{"compound": "Ga1 N1", "system": "F_i–Ca_Ga pair, charge -2, atom: N with 3 Ga at 1.86 to 1.92 Å and 1 Ca at 2.29 Å, 2.3 Å from the defect", "method": "PBEsol ΔSCF on r2SCAN geometries", "remark": "such values missed their lab check", "N 1s core-level shift relative to the perfect crystal [eV]": -1.91}
{"compound": "N1 W2", "space_group": "I41/amd", "system": "Pd_i", "method": "optB86b-vdW on r2SCAN geometries", "remark": "not checked against measurements; the host's order may not be its lowest; a lower, disordered structure isn't counted", "solution energy of Pd relative to bulk Pd [eV]": 5.14}
{"compound": "gas-phase proton-transfer reaction SiH3N(CH3)2 + H2O2 → SiH3OOH + HN(CH3)2", "method": "ωB97X-D3(BJ)", "d(Si–O) of the new bond in the first product [Å]": 1.68, "first-product Mayer bond order for the newly created Si–O bond": 1.11, "partial atomic charge (Hirshfeld) on Si in product 1 [e]": 0.38, "length of the newly formed H–N bond in the second product [Å]": 1.01, "Mayer bond order (MBO) of the newly formed H–N bond in the second product": 0.98}
{"compound": "Ga1 Sb1", "system": "Cr_Ga, net spin moment: 3 μB for charge 0, 4 μB for charge -1", "method": "HSE", "remark": "may be a broken-symmetry spin state; such values missed their lab check", "full width at half maximum of the emission band at 0 K for electron capture at charge 0 [eV]": 0.06, "photoluminescence linewidth at 0 K for recombination of a valence-band hole with the defect in charge state -1 [eV]": 0.06}
{"compound": "beta-Ga2O3", "space_group": "C2/m", "system": "Ca on Ga's site next to a vacancy of O, charge +3, spin 1, on the Ga site with 4 O at a mean 1.84 Å and the O site with 3 Ga at a mean 1.91 Å, about C1 symmetry, nucleus: O with 3 Ga at 1.85 to 1.98 Å, 2.59 Å from the atom with the most spin", "method": "HSE", "¹⁷O A_iso [MHz]": -12.0, "anisotropic ¹⁷O hyperfine coupling constant b (A∥ = a + 2b) [MHz]": -9.24, "¹⁷O CQ [MHz]": 3.84, "EFG asymmetry parameter η": 0.07, "net unpaired spin inside the atomic Voronoi polyhedron [electrons]": 0.104, "s-orbital spin population in the atom's PAW sphere [electrons]": 0.004}
{"compound": "first transition state in the aqueous oxidation of the Si-Si bond of SiF-Si at a corner of a ten-atom cage cut from silicon and capped with H, as on a (111) face (a cluster model of silicon) by H2O2 with NH3", "system": "3 further explicit waters, etchant at 1 mol/L, its parts already together, multistep oxidation; at this point: Si-O forms and H transfer", "method": "B3LYP-D4/C-PCM", "interatomic distance r(Si-Si) for the bond to the departing group [Å]": 2.347, "magnitude of the imaginary frequency ν‡ [cm⁻¹]": 519, "d(Si–O) of the forming bond [Å]": 3.095, "angle between the forming bond and the leaving-group bond [degrees]": 74}
{"compound": "tungsten substituted for molybdenum at the (114)[1-10] symmetrical tilt grain boundary in C11b-structured MoSi2", "system": "1 solute atom per 0.81 nm²", "method": "GGA-PBEsol", "remark": "not checked against measurements; the fracture surfaces are metastable", "Δ(2γ_int) per solute atom in the Rice-Wang model, solute in the as-cleaved position (negative = embrittling) [eV]": 0.28}
{"compound": "cluster of 2 Rh atoms on adsorbate-free Si(100) in the p(2×2) buckled-dimer reconstruction", "system": "lowest-energy configuration found, surface reaction allowed", "method": "HSE06+D3(BJ)//r2SCAN+rVV10", "remark": "the same calculation in r2SCAN+rVV10 missed its lab check; an atom lies within the surface; the lowest form lies wholly beneath the top layer; it reacts with the surface, and a lower structure may well be missing", "energy gain per atom on clustering of isolated adatoms (positive if clustering is favourable) [eV]": 0.47}
{"compound": "amorphous In-Zn-O with In:Zn = 2:1", "system": "O atom (bonded to 1 In and 3 Zn; 2.49 Å from the defect) at interstitial H (charge -1; as a hydroxyl; nearest metals Zn at 2.4 Å, Zn at 2.5 Å, Zn at 2.5 Å, Zn at 2.6 Å and In at 3.0 Å)", "method": "r²SCAN", "remark": "such values missed their lab check; a learned potential made the glass; it may ionize in a larger cell; metals trap two of the electrons, and in HSE06 such forms are almost never as stable as charge +1; the sign means little, as η is near 1", "¹⁷O NMR quadrupolar coupling parameter C_Q [MHz]": -2.72, "EFG asymmetry parameter η": 0.93}
{"compound": "amorphous In-Ga oxide (In:Ga = 1:2)", "system": "O atom (bonded to 3 Ga; 2.69 Å from the defect) at an O vacancy holding one H (charge -1; as H on metal; the missing O was bonded to 3 Ga; nearest metals Ga at 1.6 Å, In at 2.2 Å, Ga at 2.3 Å, Ga at 2.9 Å and Ga at 3.4 Å)", "method": "HSE06 on r2SCAN geometries", "remark": "such values missed their lab check; a learned potential made the glass; metals trap two of the electrons, and in HSE06 such forms are almost never as stable as charge +1", "¹⁷O NMR quadrupolar coupling parameter C_Q [MHz]": 5.45}
{"compound": "wurtzite ZnO", "space_group": "P63mc", "system": "N on O's site, charge +1, 2 unpaired electrons, no free-carrier scattering, 1e20 defects/cm³", "method": "r2SCAN + T-matrix and Boltzmann transport", "remark": "this method missed its lab check on dopants that give free carriers; leaves out scattering by the defect's spin or reorientation; the longest shear waves are probably too slow; sensitive to a small gap between the defect's levels", "average inverse relaxation time for phonon-defect scattering at 0.5 THz (mass term only) [ns⁻¹]": 1.1e-05, "average inverse relaxation time for phonon-defect scattering at 1 THz (mass term only) [ns⁻¹]": 0.00016}
{"compound": "the first intermediate in the aqueous cleavage of the Si-N bond of SiF3-N(CH3)2 (a cluster model of SiCN) by HF with H3O⁺", "system": "3 further explicit waters, etchant at 1 mol/L, its parts already together, associative path; at this point: adduct", "method": "B3LYP-D4/C-PCM", "Si(central)–N(leaving) bond length [Å]": 1.939}
{"compound": "gaseous CoCp(CO)(CNMe)", "system": "name: carbonyl(cyclopentadienyl)(methyl isocyanide)cobalt", "method": "ωB97M-V//ωB97X-D3(BJ)", "Co 3d contribution to the hole orbital after ionisation without geometry relaxation [%]": 63, "C 2p contribution to the hole orbital after ionisation without geometry relaxation [%]": 24, "N 2p contribution to the hole orbital after ionisation without geometry relaxation [%]": 6, "rms radius of the orbital vacated by ionization without geometry relaxation [Å]": 1.6}
{"compound": "Se vacancy with one N atom added, near the a-Al2O3/ML-WSe2 interface", "system": "1.6 Å from interface 1, on the WSe2 monolayer side", "method": "r2SCAN+rVV10", "remark": "one site in one model; shallow levels aren't counted; includes a wider rearrangement of the stack", "most stable charge state for EF at the valence band maximum of monolayer WSe2 [e]": 0.00, "stable charge state with the Fermi level at the conduction band minimum of monolayer WSe2 [e]": -1}
{"compound": "sapphire (Al2O3)", "system": "Cu_i–Mg_Al pair, charge -1, spin 1/2, about C3 symmetry, nucleus: Mg with 6 O at 1.91 to 2.20 Å, part of the defect, 2.48 Å from the atom with the most spin", "method": "DD-PBE0 on HSE06 geometries", "remark": "this charge is never the stable one; the isotropic part lacks core polarization", "²⁵Mg isotropic hyperfine coupling constant [MHz]": -0.30, "anisotropic ²⁵Mg hyperfine coupling constant b (A∥ = a + 2b) [MHz]": -0.08}
{"compound": "amorphous phase of In-Ga-Zn-O with 1:4:1 cation stoichiometry", "system": "Zn atom (bonded to 4 O; to 5 O without the defect; 2.24 Å from the defect) at an O vacancy (charge +2; the missing O was bonded to 1 In, 1 Ga and 1 Zn; nearest metals Zn at 2.2 Å, In at 2.4 Å, Ga at 2.7 Å, Ga at 3.2 Å and Ga at 3.8 Å)", "method": "r²SCAN", "remark": "such values missed their lab check; a learned potential made the glass", "⁶⁷Zn quadrupolar coupling constant C_Q [MHz]": -10.7, "EFG asymmetry parameter η": 0.86}